DFT results

SnGeSi4O12 [C222]
functional: PBE
remark: doubtful: the cell and its end members may not have kept one structure
mixing energy relative to GeSi2O6 and SnSi2O6 in the C222 structure: 4.165 meV/atom